- tetragonal PbCuPF in #123: DFT (PBE) min. optical phonon freq. at Γ (imag. as negative) -98.08 1/cm
- cubic Mg4Al6O12S in #217: DFT (PBE) bulk modulus B 101 GPa